First-principles data

crystal; space group; system; functional; off-center displacement of Se [Å]
3C-silicon carbide; No. 216; point defect Se(C), +1 charge state with 1 unpaired e⁻; DFT (r2SCAN); 0.00